Calculations on YHf4Co5 (P4/mmm) with PBEsol yield a ΔEf of -0.4 eV per atom.
Calculations on Co3Pt5 (No. 65) (ferromagnetic) with SOGGA11 yield a ΔEf of -0.1 eV per atom.